At the PET-OMat-S (machine-learned potential) level, Al2Fe3Pb (space group P-3m1, no. 164) shows a modulus of rigidity (Hill average) of 60.87 GPa, a polycrystalline Young's modulus (Hill) of 159.0 GPa, a C11 of 245.8 GPa, a C12 of 102.9 GPa, a C13 of 101.9 GPa and a C33 of 157.4 GPa.

At the PET-OMAD-S+D3(BJ) (machine-learned potential) level, half-Heusler TiIrAs (space group F-43m) shows a modulus of rigidity (Hill average) of 50.05 GPa, a polycrystalline Young's modulus (Hill) of 139.4 GPa, a C11 of 257.2 GPa, a C12 of 195.3 GPa, a C44 of 69.09 GPa and a Poisson's ratio from the Hill-averaged bulk and shear moduli of 0.392.